| Formula | Case | Functional | Remark | Result |
|---|---|---|---|---|
| gas-phase dissociative electron attachment e⁻ + MoO2(OMe)2 → MoO2(OMe) + OCH3⁻ | - | r²SCAN-D4//ωB97X-D3(BJ) | not checked against measurements | 0 K thermochemical threshold energy 2.73 eV |
| an isolated pair of neutral K and Zr atoms | lowest electronic state found, relative to the separate atoms | scalar-relativistic r²SCAN | not checked against measurements; r2SCAN's free Zr atom has a configuration that isn't the lowest in CCSD(T) | pair interaction energy at an interatomic distance of 1 Å 133.4 eV; pair interaction energy at an interatomic distance of 1.1 Å 89.69 eV; pair interaction energy at an interatomic distance of 1.2 Å 61.23 eV; pair interaction energy at an interatomic distance of 1.3 Å 42.16 eV; pair interaction energy at an interatomic distance of 1.4 Å 29.16 eV; pair interaction energy at an interatomic distance of 1.5 Å 20.10 eV |
| conversion of adsorbed Hf(NH)Cl to adsorbed Hf(HCl)N on the Hf/N-terminated HfN(100) surface | - | harmonic transition-state theory on rev-vdW-DF2 | this method missed its lab check on barriers; the program warned about an electronic state; probably too high; no saddle, and the path may rise further; a reactant or product has no intact minimum | lg(k_fwd/s⁻¹) at 200 °C -19.5; lg(k_fwd/s⁻¹) at 300 °C -13.5; lg(k_fwd/s⁻¹) at 400 °C -9.3 |
| non-crystalline In–Ga–Zn oxide with [In]:[Ga]:[Zn] = 10:1:1 | O atom (bonded to 3 In and 1 Zn; 2.61 Å from the defect) at interstitial H (charge -1; as H on metal; nearest metals In at 1.7 Å, In at 2.2 Å, Zn at 2.3 Å, Zn at 3.4 Å and In at 3.5 Å) | LAK on r²SCAN geometries | such values missed their lab check; a learned potential made the glass; usually not the lowest form at this charge; includes a lasting rearrangement of the glass | C_Q (e²qQ/h) of ¹⁷O -1.37 MHz |